formula & case & method & remark & result \\
\hline
Si(100)-(2×1)-H with singly H-terminated dimer atoms & reaction Si-H* + Hf(NEtMe)4 → Si-NEtMe* + HfH(NEtMe)3 (ligand's swap with surface hydrogen), surface cell area 1.18 nm² & r2SCAN+rVV10 & not checked against measurements & adsorption energy before reaction (negative if bound) -0.83 eV; reaction energy from separated reactants to separated products 0.43 eV; reaction energy ΔE, separated reactants → adsorbed products (before desorption) -0.42 eV; product desorption energy 0.85 eV \\
otherwise H-passivated Si(001)-2×1 surface with Ge as the topmost atomic layer & reaction B2H6(g) → BH3* + BH3(g) (dissociative adsorption) at the two atoms of one dimer (bare Ge and bare Ge), surface cell area 2.36 nm² & ωB97M-V//r2SCAN+rVV10 & not checked against measurements & adsorption energy before reaction (negative if bound) -0.43 eV; reaction energy from separated reactants to separated products 0.40 eV \\
α-cristobalite SiO$_{2}$(101) with 4.9 single Si-OH groups per nm² & reaction O-Hf(NEtMe)3* + Me2NNH2 → O-Hf(NEtMe)2(NHNMe2)* + HNEtMe (co-reactant's ligand exchange; following O-H* + Hf(NEtMe)4 → O-Hf(NEtMe)3* + HNEtMe; the grafted Hf is bonded to one O and one OH of the surface), surface cell area 1.63 nm² & rev-vdW-DF2//r2SCAN+rVV10 & not checked against measurements & adsorption energy before reaction (negative if bound) -1.00 eV; reaction energy from separated reactants to separated products -0.10 eV; E(separated products, best site found) − E(separated reactants) -0.39 eV; reaction energy ΔE, separated reactants → adsorbed products (before desorption) -0.17 eV; product desorption energy 0.07 eV \\
monoclinic HfO$_{2}$($\bar{1}$11) slab with a hydroxylated surface, OH densities 2.3 per nm² (terminal) and 2.3 per nm² (bridging) & etch step *Hf + *OH + HI(g) → *Hf-I + H2O(g) (HI turning OH into H2O), surface unit cell of 1.31 nm² & rev-vdW-DF2//r2SCAN+rVV10 & not checked against measurements & adsorption energy before reaction (negative if bound) -0.46 eV; reaction energy from the separated reactants to the separated products -0.34 eV; best-site net reaction energy including product desorption, relative to the separated reactants -0.40 eV; reaction energy before product desorption, relative to the separated reactants -1.43 eV; E$_{des}$ of the gaseous product 1.08 eV \\
H/Ge(100)-(2×1) with H-Ge-Ge-H dimers & etch step (*Ge)2(*GeH)GeH + H2(g) → (*Ge)2GeH2 + *GeH2 (H2 breaking the Ge-Ge dimer bond), 1.28 nm² supercell & HSE06-D3(BJ)//r2SCAN+rVV10 & not checked against measurements & reactant adsorption energy (negative if bound) -0.04 eV; energy of reaction (infinitely separated reactants to product) -0.04 eV \\
clean (2×2)-reconstructed AlN(0001) with aluminum adatoms & reaction C3H8(g) → CH(CH3)2* + H* (dissociative adsorption; CH(CH3)2 goes to the Al rest atom and H to the Al adatom) at an adatom and the nearest rest atom (bare Al and bare Al), surface cell area 1.00 nm² & ωB97M-V//r2SCAN+rVV10 & not checked against measurements & adsorption energy before reaction (negative if bound) -0.33 eV; E$_{rxn}$ (product vs. separated reactants) -0.81 eV \\